Simulation summary

crystal, space group, theory, result
TiTaN, Pnma, DFT (r2SCAN), product of resistivity and electron mean free path along the least favourable axis 29.9 ×10⁻¹⁶ Ω m²
ScTiNiSi2, C2/m, DFT (r2SCAN), per-atom electron population of the occupied Sc(3d) states 2.0; Sc 3d-band center vs. E_F (occupied states) -2.33 eV; per-atom electron population of the occupied Ti(3d) states 2.9; Ti 3d-band center vs. E_F (occupied states) -1.51 eV; per-atom electron population of the occupied Ni(3d) states 8.9; Ni 3d-band center vs. E_F (occupied states) -2.46 eV
ScTiCu4Sn2, P4/mmm, DFT (r2SCAN), magnetic moment per atom 0.00 μB per atom
Sr2YbSbBr3, P4/mmm, r²SCAN+rVV10, magnitude of C_Q(Sb) 61.3 MHz; highest ν_NQR(Sb) 18.4 MHz
Sc6RuIn5, Cmmm, DFT (r2SCAN), V/N 21.1 A^3/atom
LaRh3Zn2, P6/mmm, DFT (r2SCAN), elastic stiffness C11 222 GPa; elastic stiffness C12 104 GPa; elastic stiffness C13 101 GPa; elastic stiffness C33 266 GPa; elastic stiffness C44 57.6 GPa
SrSi (strontium monosilicide), Pnma, DFT (r2SCAN), mean Sr Bader volume 21.5 Å^3; mean Si Bader volume 33.6 Å^3
HfPd6Cu2, C2/m, DFT (r2SCAN), formation energy -0.39 eV per atom